Computed values

Tl2PdHgCl6 (space group No. 12), (100) surface, 10.3 Å film | HSE06 | calculated lowest direct band-gap energy E_dir: 3.094 eV
Hf3VN4 (space group No. 221) | PBEsol+SOC (remark: not the ground state; doubtful: the run may have ended in a false, metastable or unconverged electronic or spin state) | maximum spin magnetic moment on a single atom: 0.004 Bohr magnetons
Ni2SeTe2 (space group No. 2), (001) surface, 5.0 Å film | LDA (remark: doubtful: it includes the strain energy of another functional's geometry) | γ_surf: 0.44 J m-2
CaMg8Rh4 (space group No. 139) | r2SCAN | cell length a: 9.115 angstrom | c-axis lattice parameter: 5.774 angstrom